Q: What does HSE06 give for Pm on Nd's site in KNdS2 in R-3m (remark: 4f levels left out)?
A: The charge-state transition level (0/2+) referenced to the VBM is 0.04 eV and the charge-state transition level (0/2+) under the CBM is 3.09 eV.

Task: estimate the r2SCAN+rVV10 with HSE06 band edges result for a nitrogen-for-sulfur substitution in GeS in P2₁/m (under the most favorable growth conditions for the defect) (remark: The perfect crystal gains by a distortion that a defect or a carrier set off in another calculation, so it is probably unstable at 0 K, and these numbers are for the undistorted form).
Answer: ΔH_f (E_F = E_VBM + E_g/2) 1.48 eV

Task: estimate the r2SCAN+rVV10 with HSE06 band edges result for P on Si's site in SiSeS in C2/m (in the growth that favours it most).
Answer: E_f(q = +1, E_F = E_VBM) -0.36 eV, E_f(q = 0, E_F = E_VBM) 1.16 eV and E_f(q = -1, E_F = E_VBM) 3.15 eV

Task: estimate the r2SCAN+rVV10 result for the (01-120) surface plane of CdGa₄Sb₄S in R3m (CdS termination above Ga₄Sb₄, from the bulk band edges).
Answer: electron affinity χ 4.26 eV